First-principles data

| crystal | space group | method | volume per atom [Å^3/atom] |
|---|---|---|---|
| Cs2TaSBr5 | I4mm | r2SCAN | 35.2 |
| FePt5 | Cmmm | r²SCAN+rVV10 | 14.7 |